KSnS3 (space group P-1), -1.5% (001) biaxial strain / r²SCAN / longest S bond length in the first coordination shell: 2.578 Å / lattice strain Δd/d0 of the (001) planes: 1.588 %
WTiSe3Te (space group P3m1), -1.5% (0001) biaxial strain / optB88-vdW / mean density of states in a window of roughly ±0.4 eV centred on EF: 0.449 states/eV per atom